With GGA-PBE, we obtain for ScCuS2 (P3m1, No. 156) (remark: without LO-TO splitting) a highest optical phonon frequency at Γ of 354 cm^-1.

Calculations on ordered HgS0.25Se0.25Te0.5 (P-42m, No. 111) with PET-OMat-S (machine-learned potential) (remark: without LO-TO splitting) yield a highest optical phonon frequency at Γ of 202 cm^-1.

Calculations on SiC3O8 (C2) with GGA-PBEsol (remark: without LO-TO splitting) yield a highest optical phonon frequency at Γ of 1231 cm^-1.

Calculations on HfTiO4 (P-4m2) (on the lattice of HfZrO4) with GGA-PBE (remark: without LO-TO splitting) yield a highest optical phonon frequency at Γ of 615 cm^-1.

With GGA-PBEsol, we obtain for Rb4PtPdC4 (P-3m1, No. 164) ((0001)-plane biaxial strain: +3%, cell clamped out of plane) (remark: without LO-TO splitting) a highest optical phonon frequency at Γ of 1813 cm^-1.

With MACE-MPA-0+D3(BJ) (machine-learned potential), we obtain for Al2NP (P-6m2, No. 187) (remark: without LO-TO splitting) a highest optical phonon frequency at Γ of 699 cm^-1.

With PET-MAD-S 1.6 (machine-learned potential), we obtain for B3Al3PSb5 (P3m1, No. 156) (remark: without LO-TO splitting) a highest optical phonon frequency at Γ of 635 cm^-1.

Calculations on NbVAsP (Imm2) with PET-OMat-S (machine-learned potential) (remark: without LO-TO splitting) yield a highest optical phonon frequency at Γ of 365 cm^-1.

With GGA-PBE, we obtain for an isolated sheet of WSSe (isotropic in-plane strain of +2.4%) (remark: without LO-TO splitting) a highest optical phonon frequency at Γ of 400 cm^-1.

Calculations on ZrNbSi4 (F222, No. 22) with PET-OMat-S (machine-learned potential) (remark: without LO-TO splitting) yield a highest optical phonon frequency at Γ of 392 cm^-1.

With MACE-MPA-0 (machine-learned potential), we obtain for K4AlTaCl12 (R-3m, No. 166) (remark: doubtful: it relaxed to a cell whose proportions differ from the given one's by over 8%; without LO-TO splitting) a highest optical phonon frequency at Γ of 362 cm^-1.

With r²SCAN, we obtain for NbCrN (P4/nmm) (-1.5% biaxial strain in the (001) plane, other dimensions held) (remark: without LO-TO splitting) a highest optical phonon frequency at Γ of 616 cm^-1.